α-Sm in R-3m by optB88-vdW → lattice constant a 3.616 Å, lattice constant c 26.100 Å [measured: a = 3.629, c = 26.207 Å (rhombohedral, ABABCBCAC stacking, 298 K, hexagonal axes)]